Computed values

HSE06 hybrid DFT gives a Si dangling bond (backed by two Si and one O) with added H near the interface of Al-doped HfO2/SiO2 on Si(001) (0.5 Å inside the Si from interface 4, where its bottom (001) surface meets SiO₂) (remark: one site in one model; a lower structure may be missing; this method missed its lab check) a binding energy ΔEb at EF − EV(Si) = 0 (reference: H interstitial 6.5 Å into the Si, positive for a bound state) of 1.94 eV, a H binding energy referenced to an interstitial site 6.5 Å inside the Si (Fermi level at the center of the Si bandgap, positive if favorable) of 2.78 eV and a BE vs. interstitial H at depth 6.5 Å in Si (EF at Si CB edge, positive = bound) of 2.64 eV.